DFT results

Bi2GaAlO6 [R3, rhombohedral], substitutional Mg impurity at the Bi site (site 1 of 2), 1 of 8 replaced; DFT (r2SCAN); calculated widest gap near the Fermi level: 3.727 eV; calculated gap between filled and empty levels: 0.000 eV
GaSe, neutral Se vacancy in a sheet, calculated in a cell of 36 atoms; HSE06@PBE (remark: doubtful); electron affinity: 4.50 eV
In4GaSb5 [I-4m2], (100) surface, 9.3 Å film; hybrid DFT (HSE06); calculated band gap: 1.17 eV [lab value: bulk Ga0.2In0.8Sb (alloy, F-43m): band gap = 0.23 eV (polycrystal, 300 K, electrical and optical)]
Pd3Hg [P63/mmc]; PET-OMAD-S (machine-learned potential); formation energy: -0.16 eV/atom